| formula | symmetry | case | functional | remark | result |
|---|---|---|---|---|---|
| Mo4GaSe8 | I-4m2 | Te substituting for Se (3-fold site), 1 in 16 | r²SCAN | - | average distance from the impurity site to the 3 nearest atoms 2.612 Å |
| triclinic Sn$_{3}$Ti$_{2}$SSe$_{9}$ | P1 | substitutional bismuth on the selenium site (site 6 of 9), site fraction 1/18 | rVV10 | doubtful: a label or description may not fit the structure that was computed | average distance from the impurity site to the 3 nearest atoms 2.823 Å |
| α-GeSe | Pnma | Re substituting for Ge, 1 in 16 | rVV10 | - | average distance from the impurity site to the 3 nearest atoms 2.539 Å; ΔV/V (per-atom volumes) -3.061 % |
| GaS | R-3m | C substituting for S, 1 in 14 | r2SCAN+D3(BJ) | doubtful | average distance from the impurity site to the 3 nearest atoms 1.945 Å |